At the r2SCAN+rVV10 level, SbYZr (I4/mmm) shows an average volume per atom of 25.1 Å³/atom.

At the HSE06 with spin-orbit coupling where it matters, at 300 K level, zircon-type LuO4V shows a density of states effective mass for electrons m_de with the HSE06 hybrid functional of 1.15 m_e.

At the the study of adsorption in HSE06+D4 (starting from r2SCAN's structures) level, B3Ni5(102) surface (I4/mcm) shows a Cl adsorption energy (HSE06+D4) of -1.58 eV.

At the DFT (PBEsol) level, the (221) surface of Ta3Ga2N (P4132) shows a γ_surf of 2.10 J/m^2.

According to DFT (r2SCAN), Zr2CuAl5 (Pbam) has an rms electron velocity at the Fermi level of 7.80 10⁵ m/s, an ω_p,a of 4.83 eV, a b-axis plasma energy ħω_p of 4.78 eV and a c-axis plasma frequency of 4.86 eV.

At the r2SCAN+rVV10 level, InPd5Se2(001) surface (I4/mmm) shows a γ_surf of 0.26 J/m^2.

According to r2SCAN, against HSE06's band edges, V on Sc's site in YSc3O6 (Ia-3) has a donor CTL below the CB minimum of 2.62 eV, an acceptor ionization energy ΔE_A from the valence band edge of 4.25 eV and an ionization energy of the deepest defect level, measured from the nearer band edge of 2.62 eV.

According to DFT (r2SCAN), Ge2O6Ti (C2/c) has an electron polaron level below the CBM of 1.61 eV, a self-trapping energy of the electron polaron of 0.65 eV and a Ti-site electron polaron level below the conduction band edge of 1.61 eV.